Si$_{0.5}$Ge$_{0.5}$(100) with Si–Ge dimers each carrying OH on the Si and H on the Ge, the OH alternating sides along the row, reaction MoO2Cl2 → MoOCl2(H)* + O* (in which the surface's Si-Ge bond parts, with what it took from the surface in brackets) at a full inhibitor layer of (dimethylamino)trimethylsilane (bound by SiMe3(NMe2) + H* → SiC3H9* + C2H7N; 3.3 per nm²), 1.22 nm² periodic slab model by r2SCAN+rVV10 (remark: not checked against measurements; one random arrangement of the alloy; other bonds change too) → reaction energy from the separated reactants to the adsorbed products 0.18 eV
clean Co(0001) surface, reaction C2H5O* + H2O → EtOH + OH* at a full inhibitor layer of ethanol (bound by EtOH → C2H5O* + ½ H2; 5.4 per nm²), 1.47 nm² periodic slab model by RPBE//r2SCAN+rVV10 (remark: r2SCAN+rVV10 missed its lab check on layers' densities and losses; includes a rearrangement of the surface; the top comes before the co-reactant splits) → activation energy from the adsorbed state 0.14 eV
bare cubic-phase TaN(100) with a distortion, reaction Ru(dmbd)(CO)3 → C9H9O3Ru* + H* (by C-H scission, on the surface's metal atoms; Ru(dmbd)(CO)3 = tricarbonyl(2,3-dimethylbutadiene)ruthenium), 1.54 nm² periodic slab, gas held at 10 Pa by transition-state theory on optB88-vdW//r2SCAN+rVV10 (remark: r2SCAN+rVV10 missed its lab check on sticking probabilities; a structure isn't fully relaxed; includes a rearrangement of the surface; its electronic state is in doubt; other bonds change too; the adsorbed molecule has a nearly broken bond; the ideal slab's distortion is peculiar to this cell; with estimated vibrations) → activation energy for reaction out of the adsorbed state from the Arrhenius equation at 250 °C 1.01 eV, log10(k/s⁻¹) from the adsorbed state at 250 °C 3.9
β-Si3N4(0001) with 6.0 OH and 6.0 NH per nm², carrying the product of O-H* + Ru(cymene)(chd) → O-Ru(cymene)(chd·H)*, reaction Ru(cymene)(chd·H)* + H2 → RuH(cymene)* + chd·H2, 1.50 nm² periodic slab, gas held at 10 Pa by transition-state theory on ωB97M-V//r2SCAN+rVV10 (remark: not checked against measurements; a lower path may exist; the saddle may be that of another motion; the slab has a lower form) → log10 of net reaction events per site per second at 150 °C, disregarding competing reactions -2.2, log10 of net reaction events per site per second at 250 °C, disregarding competing reactions -0.8, log10 of net reaction events per site per second at 350 °C, disregarding competing reactions 0.1, log10 of net reaction events per site per second at 450 °C, disregarding competing reactions 0.8
clean Mo(110) surface, reaction AlCl3 → AlCl2* + Cl* at a full inhibitor layer of aniline (bound by aniline → C6H6N* + ½ H2; 2.6 per nm²), 1.54 nm² periodic slab, gas held at 10 Pa by transition-state theory on r2SCAN+rVV10 (remark: not checked against measurements; the inhibitors move aside, over an unknown barrier; with estimated vibrations) → log₁₀ of the Arrhenius prefactor for the surface reaction starting from the adsorbed state, in s⁻¹, at 250 °C 13.1, log10(k/s⁻¹) from the adsorbed state at 250 °C -8.6
clean Ru(0001) surface, bis(acetylacetonato)dioxomolybdenum adsorbed, 1.57 nm² periodic slab model by RPBE//r2SCAN+rVV10 (remark: not checked against measurements; a bond of the adsorbed molecule is much longer than in the gas) → molecular E$_{ads}$, negative for exothermic adsorption 0.18 eV
O-Mo(CO)3(cht·H)*-decorated amorphous TiO2 (4.1 OH per nm²), made by O-H* + Mo(cht)(CO)3 → O-Mo(CO)3(cht·H)*, reaction Mo(CO)3(cht·H)* + H2 → MoH(CO)3(cht·H)* + H* (with that H on an atom that held the fragment), 1.46 nm² cell by rev-vdW-DF2//r2SCAN+rVV10 (remark: not checked against measurements; a higher saddle may lie on the way; one patch of a glass that a learned potential made) → activation energy from the adsorbed state 1.12 eV, ΔE$_{TS}$ (vs. separated reactants) 1.04 eV
clean Pt(111) surface, reaction Ru(dmpd)2 → C14H21Ru* + H* (by C-H scission; Ru(dmpd)2 = bis(2,4-dimethylpentadienyl)ruthenium), 1.07 nm² periodic slab model by RPBE//r2SCAN+rVV10 (remark: r2SCAN+rVV10 missed its lab check on barriers; a higher saddle may lie on the way; its electronic state is in doubt) → ΔE$_{TS}$ (vs. separated reactants) 1.98 eV